crystal & system & theory & calculated VBM–CBM gap [eV] \\
\hline
anti-ThCr2Si2-type Gd$_2$BiO$_2$ & -2% biaxial strain in the (001) plane & LDA+U+SOC & 0.00 \\